DFT results

Q: What does rev-vdW-DF2 give for rhombohedral Pb₃MgPtTe₅ in R3m, No. 160?
A: The near-Fermi-level density of states (DOS, window half-width ≈ 0.2 eV) is 0.392 states/eV per atom.

Task: estimate the DFT (PBEsol) result for trigonal Ga₂AlNAs₂ in P3m1, No. 156.
Answer: near-Fermi-level density of states (DOS, window half-width ≈ 0.2 eV) 0.098 states/eV per atom, Voigt–Reuss–Hill shear modulus 36.34 GPa, Young's modulus (Voigt–Reuss–Hill average) 95.09 GPa, elastic modulus C11 124.0 GPa, elastic modulus C12 62.15 GPa and elastic modulus C13 48.49 GPa

Task: estimate the r²SCAN+rVV10 result for orthorhombic Mo₃Cr in Immm, No. 71 ((001) biaxial strain, ε = +1%).
Answer: near-Fermi-level density of states (DOS, window half-width ≈ 0.2 eV) 0.620 states/eV per atom and Fermi velocity averaged over the Fermi surface 6.339 10⁵ m/s

Q: What does r2SCAN meta-GGA give for tetragonal Zr₄NiGe in I422, No. 97?
A: The near-Fermi-level density of states (DOS, window half-width ≈ 0.2 eV) is 1.093 states/eV per atom, the directionally averaged bare plasma frequency is 2.989 eV, the basal-plane Drude plasma energy ħω_p is 2.799 eV, the bare c-axis plasma frequency ωp,c is 3.336 eV, the directionally averaged resistivity–mean free path product is 15.63 10⁻¹⁶ Ω m² and the in-plane ρλ product is 16.37 10⁻¹⁶ Ω m².